First-principles data

Compound; Space group; System; Method; Remark; Computed widest gap near the Fermi level [eV]; Computed gap between filled and empty levels [eV]
Ga2Al2AsSb3; Cm; Bi substituting for Sb (site 4 of 6), 1 in 18; HISS+SOC; -; 0.208; 0.208
InGaAl2Sb4; Amm2; -; DD-RSH-CAM; -; 1.051; 1.051
Pb3Ti2SnO9; Pmm2; -; RS-DDH; doubtful: the step to a band edge, which was taken from another method's bands, may not hold here; 3.629; 3.629
SrCaPb; Pnma; -; LDA; -; 0.297; 0.297